{"compound": "Ca2AuZn4Ge3", "space_group": "P-4m2", "method": "r2SCAN", "interband ε2 (3 eV)": 21, "interband ε2 (5 eV)": 6.9}
{"compound": "MnFeCrSe4", "space_group": "P4_122", "method": "r2SCAN", "formation energy [eV/atom]": -0.69}
{"compound": "RbPaNb2O8", "space_group": "P-3m1", "method": "r2SCAN+SOC", "valence spin splitting [meV]": 0.00, "valence spin splitting coefficient α [eV Å]": 0.00, "conduction spin splitting [meV]": 0.00, "conduction spin splitting coefficient α [eV Å]": 0.00}
{"compound": "RbKCoCl4", "space_group": "P2_1/m", "method": "r2SCAN+U+rVV10", "mean spins with what they induce (Co) [μB]": 3}